PBE+D3 gives wurtzite ILi (biaxially strained by -2.25% in the (0001) plane, cell otherwise fixed) a mean high-frequency relative permittivity of 3.335, a n_avg (long-wavelength limit, mean over directions) of 1.826 and a birefringence Δn (ne − no) of 0.005. In the lab, unstrained ILi (NaCl type, Fm-3m) shows a refractive index of 1.955 (at 589 nm, 291 K). In the lab, unstrained ILi (phase not stated) shows an electronic permittivity of 3.8 (from n squared).
PET-OMat-S (machine-learned potential) predicts that orthorhombic intermetallic Pd2CdAl3 [#42] has a cell volume per atom of 17.4 Å^3/atom.